First-principles data

Calculations on TiCu3Al2 (space group P63/mmc, no. 194) with r2SCAN yield a resistivity ρ at 300 K of 31.3 micro-ohm cm.

Calculations on V2AlC MAX phase (space group P63/mmc, no. 194) with r2SCAN yield a resistivity ρ at 300 K of 18.6 micro-ohm cm. In the lab, it shows a resistivity of 25 μΩ cm (211 MAX phase, 300 K).

Calculations on Tb5SnTe5 (space group C2/m, no. 12) with r2SCAN yield a resistivity ρ at 300 K of 35.3 micro-ohm cm.

Calculations on Y4Se3 (space group Cmmm, no. 65) with r2SCAN yield a resistivity ρ at 300 K of 68.7 micro-ohm cm.

Calculations on η2-CuAl with r2SCAN yield a resistivity ρ at 300 K of 4.8 micro-ohm cm. Experiment gives it a resistivity of 11.4 μΩ cm.

Calculations on Zr4Zn2O (space group C2/m, no. 12) with r2SCAN yield a resistivity ρ at 300 K of 84.5 micro-ohm cm.

With r2SCAN, we obtain for Ho4Sb3Te (space group Pm-3m) a resistivity ρ at 300 K of 21.7 micro-ohm cm.

With r2SCAN, we obtain for Sr3In11 (space group Immm, no. 71) a resistivity ρ at 300 K of 38.4 micro-ohm cm.